DFT results

## orthorhombic HfO8Si2Ti (space group Pmmm, #47), -4.5% biaxial strain in the (010) plane
PET-OMAD-S+D3(BJ) (machine-learned potential) results
elastic strain energy: 93.24 meV/atom
average in-plane stress (σ_xx + σ_yy)/2 (tensile > 0): -37.68 GPa

## Ba2SnTiO6 (space group P4/mmm), +1% biaxial strain in the (110) plane
PET-OMat-S (machine-learned potential) results
elastic strain energy: 2.622 meV/atom
average in-plane stress (σ_xx + σ_yy)/2 (tensile > 0): 2.967 GPa

## hexagonal AuGeLu (space group P6_3mc, #186), +1% uniaxial strain along [0001], other dimensions held
DFT (PBE) results
elastic strain energy: 0.732 meV/atom
uniaxial stress σ (positive in tension): 1.264 GPa

## monoclinic As5Ga4In2P (space group Pm, #6), +1.6% biaxial strain in the (001) plane
PET-MAD-S 1.6 (machine-learned potential) results
elastic strain energy: 5.281 meV/atom
average in-plane stress (σ_xx + σ_yy)/2 (tensile > 0): 2.123 GPa

## orthorhombic Si4TiZr (space group Amm2, #38), +3% biaxial strain in the (001) plane, other dimensions held
PET-MAD-S 1.6 (machine-learned potential) results
elastic strain energy: 27.10 meV/atom
average in-plane stress (σ_xx + σ_yy)/2 (tensile > 0): 8.651 GPa

## 2H-silicon carbide (space group P6_3mc, #186), -2% uniaxial strain along [1-100]
PET-MAD-S 1.6+D3(BJ) (machine-learned potential) results
elastic strain energy: 5.613 meV/atom
uniaxial stress σ (positive in tension): -8.868 GPa

## tetragonal IrLaO4Rb (space group I4mm, #107), +2% biaxial strain in the (100) plane
MACE-MPA-0 (machine-learned potential) results
elastic strain energy: 7.772 meV/atom
average in-plane stress (σ_xx + σ_yy)/2 (tensile > 0): 4.081 GPa

## Au2Pb (space group Fd-3m), -2% biaxial strain in the (001) plane
EAM (force field) results
elastic strain energy: 5.120 meV/atom
average in-plane stress (σ_xx + σ_yy)/2 (tensile > 0): -1.988 GPa

## cubic C7Si (space group P-43m, #215), +2.4% biaxial strain in the (001) plane, other dimensions held
GFN1-xTB (tight binding) results
elastic strain energy: 22.16 meV/atom
average in-plane stress (σ_xx + σ_yy)/2 (tensile > 0): 20.26 GPa

## CuAlCl4 (space group P-42c), -0.5% uniaxial strain along [001]
PBE+D3(BJ) results
elastic strain energy: 0.047 meV/atom
uniaxial stress σ (positive in tension): -0.074 GPa

## rhombohedral AlGaSb2 (space group R3m, #160), -1.5% uniaxial strain along [11-20]
PET-OMat-S (machine-learned potential) results
elastic strain energy: 1.756 meV/atom
uniaxial stress σ (positive in tension): -1.220 GPa

## cubic niobium carbide, +2.4% biaxial strain in the (001) plane
PET-MAD-S 1.6 (machine-learned potential) results
elastic strain energy: 21.70 meV/atom
average in-plane stress (σ_xx + σ_yy)/2 (tensile > 0): 13.06 GPa

## half-Heusler TiCoSb (space group F-43m), +1.2% biaxial strain in the (111) plane
PET-OMat-S (machine-learned potential) results
elastic strain energy: 3.391 meV/atom
average in-plane stress (σ_xx + σ_yy)/2 (tensile > 0): 2.652 GPa

## LaYTe6, sheet, +3% biaxial strain in its plane
DFT (PBEsol) results
elastic strain energy: 23.08 meV/atom
average in-plane stress (tensile positive): 4.883 N/m

## Sn5GeSi4 (space group R3m), +2% biaxial strain in the (11-20) plane
PET-MAD-S 1.6 (machine-learned potential) results
elastic strain energy: 6.960 meV/atom
average in-plane stress (σ_xx + σ_yy)/2 (tensile > 0): 2.011 GPa

## rhombohedral magnesium metagermanate (space group R32, #155), +1.6% biaxial strain in the (11-20) plane, other dimensions held
MACE-MPA-0 (machine-learned potential) results
elastic strain energy: 6.044 meV/atom
average in-plane stress (σ_xx + σ_yy)/2 (tensile > 0): 5.839 GPa

## trigonal Mo4S5Se3 (space group P3m1, #156), +2% biaxial strain in the (0001) plane
r2SCAN+D3(BJ) results
elastic strain energy: 11.99 meV/atom
average in-plane stress (σ_xx + σ_yy)/2 (tensile > 0): 4.950 GPa

## wurtzite zinc sulfide (space group P6_3mc, #186), +0.5% uniaxial strain along [0001]
DFT (PBE) results
elastic strain energy: 0.147 meV/atom
uniaxial stress σ (positive in tension): 0.576 GPa

## orthorhombic ZnSiN2 (space group Pna21), -0.5% biaxial strain in the (001) plane
SevenNet-l3i5 (machine-learned potential) results
elastic strain energy: 0.744 meV/atom
average in-plane stress (σ_xx + σ_yy)/2 (tensile > 0): -2.271 GPa

## orthorhombic Mo3S8W (space group Imm2, #44), -3% uniaxial strain along [001], other dimensions held
GFN1-xTB (tight binding) results
remark: doubtful: it relaxed to a cell whose proportions differ from the given one's by over 8%
elastic strain energy: 8.582 meV/atom
uniaxial stress σ (positive in tension): -5.400 GPa

## wurtzite magnesium telluride (space group P6_3mc, #186), +2% biaxial strain in the (0001) plane, other dimensions held
DFT (r2SCAN) results
elastic strain energy: 6.572 meV/atom
average in-plane stress (σ_xx + σ_yy)/2 (tensile > 0): 1.619 GPa

## L12 MnNi3 (space group Pm-3m), +0.5% biaxial strain in the (111) plane
PET-OMat-S (machine-learned potential) results
elastic strain energy: 0.671 meV/atom
average in-plane stress (σ_xx + σ_yy)/2 (tensile > 0): 1.896 GPa

## rhombohedral IGZO (space group R3m, #160), +1.5% biaxial strain in the (0001) plane, other dimensions held
DFT (PBE) results
elastic strain energy: 5.779 meV/atom
average in-plane stress (σ_xx + σ_yy)/2 (tensile > 0): 4.905 GPa

## MoW3Se6Te2, sheet, +2% uniaxial strain in its plane, at right angles to a shortest lattice vector, other dimensions held
DFT (PBE) results
elastic strain energy: 4.270 meV/atom
uniaxial stress (tension positive): 2.020 N/m